Simulation summary

## cubic BN (F-43m) with Se on 3.12% of the N sites (2.7×10²¹ cm⁻³), periodic array of neutral dopants, at the undoped r2SCAN lattice, no spin-orbit coupling
TASK on r2SCAN geometries results
remark: not checked against measurements; the Fermi level is uncertain
Fermi level above the conduction band edge: 0.680 eV

## non-polar Pbcn phase of ZrO2 with 12.5% of the cations replaced by Sc and 6.25% by W, unstressed, disorder represented by a single Zr26Sc4W2O64 quasirandom cell
PBEsol results
remark: not checked against measurements
shortest edge of the pseudocubic cell: 4.951 Å
middle edge of the pseudocubic cell: 5.187 Å
longest edge of the pseudocubic cell: 5.677 Å

## tetragonal OSn, N substitutional on O paired with a vacancy on the O sublattice (NO–VO), charge -1, atom: O with 4 Sn at 2.17 to 2.32 Å and 1 N at 2.78 Å, 2.8 Å from the defect
r2SCAN ΔSCF results
remark: such values missed their lab check
core-level O 1s binding-energy shift (relative to the perfect crystal): -0.32 eV
initial-state part of the O 1s shift (relative to the perfect crystal): -0.29 eV
final-state (screening) part of the O 1s shift (relative to the perfect crystal): -0.03 eV

## Sn diffusion along the Σ7 (21-30)[0001] symmetric tilt grain boundary in hcp Ru
PBEsol results
remark: the same calculation in r2SCAN missed its lab check
energy of the substitutional Sn above the most stable state of Sn there: 0.00 eV
energy of the pair of substitutional Sn and a vacancy on Ru sites above the most stable state of Sn there: 0.95 eV
energy of the Sn interstitial or interstitialcy above the most stable state of Sn there: 2.08 eV

## interstitial B diffusion along the Σ3 (111)[1-10] symmetric tilt boundary of CsCl-type RhAl
r2SCAN results
remark: not checked against measurements
migration barrier (along [1-10]): 1.53 eV
migration barrier (along [11-2]): 1.53 eV
migration barrier in the easiest direction minus the bulk's: 0.88 eV
migration barrier in the easiest direction minus the bulk's, plus the segregation energy: -2.36 eV

## bare monoclinic ZrO2(-111), reaction Zr(SCH3)* + CH3SH(g) → Zr(SCH3)2* + H* (on O) at a top Zr atom (originally bonded to 6 O), 1.33 nm² cell
HSE06-D3(BJ)//r2SCAN+rVV10 results
remark: not checked against measurements; a state may be metastable
reaction energy of the ligand's uptake: -1.49 eV

## reaction TaH2(NH2)Cp2* → TaH2Cp2* + NH2* on N-terminated ε-TaN(10-11)
harmonic transition-state theory on r2SCAN+rVV10//rev-vdW-DF2 results
remark: the same calculation in rev-vdW-DF2 missed its lab check on barriers; an adsorbate's ring lies on the surface, and has nearly left its metal; the barrier may be too low, as DFT didn't follow the whole path
log10 of the backward rate constant in s⁻¹ (300 °C, per site at unit coverages): -8.6

## amorphous In-Ga-Zn oxide (In:Ga:Zn = 3:2:1), Ga atom (bonded to 4 O; 3.36 Å from the defect) at interstitial H (charge -1; as a hydroxyl; nearest metals In at 2.6 Å, In at 2.6 Å, Ga at 2.7 Å, In at 2.7 Å and Ga at 3.0 Å)
r2SCAN results
remark: such values missed their lab check; a learned potential made the glass; it may ionize in a larger cell; metals trap two of the electrons, and in HSE06 such forms are almost never as stable as charge +1
quadrupole coupling C_Q of ⁷¹Ga: 22.3 MHz
field-gradient asymmetry η: 0.79

## HfCpCl3 adsorbed on Si-terminated HfSi(210) (axes b < c < a)
detailed balance with unit sticking on r2SCAN+rVV10//rev-vdW-DF2 results
remark: the same calculation in rev-vdW-DF2 missed its lab check on binding energies
log10 of the desorption rate constant in s⁻¹ (200 °C): -6.5
log10 of the desorption rate constant in s⁻¹ (300 °C): -2.1
log10 of the desorption rate constant in s⁻¹ (400 °C): 0.9

## hydroxylated α-Al2O3(0001) with a bridging OH density of 15.3 nm⁻², band of the bend of OH bonded to two Al (one mode per cell) at the reacting site after the step O-MoCl4* + H2O → O-MoCl3(OH)* + HCl (earlier: MoCl5 binds at O-H and loses Cl as HCl), A_cell = 1.4 nm²
rev-vdW-DF2 results
remark: such values missed their lab check in r2SCAN+rVV10; the product may have lower forms
harmonic wavenumber: 822 cm-1

## transition state for gas-phase ligand exchange between WOF4 and SiCl4 to give WOClF3 and SiCl3F, singlet pathway
ωB97X-D3(BJ) results
magnitude of the imaginary frequency: 121 cm-1
total Hirshfeld charge on the first reactant's atoms: -0.09 e

## Ge at the Σ17 (410)[001] symmetric tilt grain boundary in fcc Cu, one solute atom per 0.79 nm²
r2SCAN results
remark: only its sign was checked against measurements
Rice-Wang change in the work of separation per solute atom (negative if embrittling) (solute at its most stable site on either fracture surface): -0.60 eV
change in the work of separation per area (solute at its most stable site on either fracture surface): -0.12 J/m²

## a shorted capacitor of polar (Pca21) Hf0.5Zr0.5O2 (001) between Ta-ended TaN(111) electrodes, 8 cation planes thick, ordered alloy, rock-salt TaN strained to fit the film, abrupt single-domain model, polarization counted from cubic fluorite, with 1/2 H added for each outermost cation at its top interface, at the bottom electrode
spin-polarized r2SCAN+rVV10 on geometries relaxed without spin results
remark: the same calculation in r2SCAN+rVV10 missed its lab check; an electrode reconstructed; includes any change in the interface's bonding
change in the electron barrier on polarization switching (pointing away from the electrode minus toward it): -0.81 eV

## Si2N2O, recoiling N atom, sinoite structure, axes c < b < a, bonded to 3 Si, 200-atom cell at 0 K, kicked along [-0.17 1 -0.64], 54° from pointing at a bonded neighbour, on a line that passes 1.4 Å from the Si atom 1.0 Å ahead, one trajectory after a recoil of 17.2 eV
HSE06 on r2SCAN geometries results
remark: not checked against measurements
energy stored in the relaxed damage: 7.26 eV

## ordered GeSe0.25S0.75 in P-1, C substitutional on S (CS), alloy with ordered site occupancy, 2i crystallographic site with 3 adjacent germanium atoms, 2.43 Å away on average
HSE06 results
remark: a charge may not be stable
zero phonon line (electron capture at charge -1): 1.19 eV
relaxation energy (electron capture at charge -1): 0.28 eV
mean phonon energy (electron capture at charge -1): 32 meV
lower bound on the Huang Rhys factor (electron capture at charge -1): 8.6
classical barrier to nonradiative capture (electron capture at charge -1): 0.77 eV
emission peak if radiative (electron capture at charge -1): 0.92 eV

## Hf0.5Zr0.5O2 (polar orthorhombic Pca2₁) doped with Sr on 3.12% of the cation sublattice and charge-balanced by vacancies on 1.56% of O sites, (111) layer under equibiaxial strain of -3%, one Zr16Hf15SrO63 special quasi-random cell, domain-wall-free switching through Pbcm with oxygen displaced across the cation layers
r2SCAN+rVV10 results
remark: this method missed its lab check; real films switch at far lower fields
intrinsic coercive field from the path's steepest slope (forward): 14.9 MV/cm
intrinsic coercive field from the path's steepest slope (backward): 18.3 MV/cm